When Sc₂Ni₆B in Fm3̄m, No. 225 is calculated with PET-OMat-S (machine-learned potential), the polycrystalline longitudinal sound velocity is 5.580 km s⁻¹, the transverse sound velocity v_t of the polycrystalline aggregate is 2.437 km s⁻¹ and the Θ_D (elastic) is 357.8 K.

When WCoCu₄ in F4̄3m, No. 216 is calculated with MACE-MPA-0 (machine-learned potential), the polycrystalline longitudinal sound velocity is 5.121 km s⁻¹, the transverse sound velocity v_t of the polycrystalline aggregate is 2.531 km s⁻¹ and the Θ_D (elastic) is 370.1 K.

When Ru₄Fe₂NiAl₇ in C2/m, No. 12 is calculated with DFT (PBEsol), the polycrystalline longitudinal sound velocity is 6.792 km s⁻¹, the transverse sound velocity v_t of the polycrystalline aggregate is 3.804 km s⁻¹ and the Θ_D (elastic) is 541.7 K.

When SrFe2Ga5 in Immm is calculated with DFT (PBEsol), the polycrystalline longitudinal sound velocity is 4.226 km s⁻¹, the transverse sound velocity v_t of the polycrystalline aggregate is 2.323 km s⁻¹ and the Θ_D (elastic) is 298.3 K.

When VSn in P2₁3, No. 198 (lattice fixed to that of VGe) is calculated with PET-OMat-S (machine-learned potential), the polycrystalline longitudinal sound velocity is 6.326 km s⁻¹, the transverse sound velocity v_t of the polycrystalline aggregate is 2.696 km s⁻¹ and the Θ_D (elastic) is 371.5 K.

When Cr₂TaZrC₄ in P2/m, No. 10 (lattice fixed to that of Cr₂TaNbC₄) is calculated with DFT (r2SCAN), the polycrystalline longitudinal sound velocity is 7.992 km s⁻¹, the transverse sound velocity v_t of the polycrystalline aggregate is 4.782 km s⁻¹ and the Θ_D (elastic) is 726.6 K.

We ran DFT (PBEsol) on Cs₄Pd₂Te₃Se in Cmc2₁, No. 36 (ordered, space group Cm, 50% unlike pairs) and found that its polycrystalline longitudinal sound velocity is 2.363 km s⁻¹, its transverse sound velocity v_t of the polycrystalline aggregate is 1.018 km s⁻¹ and its Θ_D (elastic) is 104.4 K.

We ran DFT (r2SCAN) on MnCo₃Pt₂Ni₂ in P4̄m2, No. 115 and found that its polycrystalline longitudinal sound velocity is 5.101 km s⁻¹, its transverse sound velocity v_t of the polycrystalline aggregate is 2.648 km s⁻¹ and its Θ_D (elastic) is 381.6 K.